DFT results

| Compound | Symmetry | Theory | Phonon cutoff energy [meV] |
|---|---|---|---|
| Hf5MnZn4 | P4/mmm, No. 123 | PBEsol + spin-orbit coupling | 30 |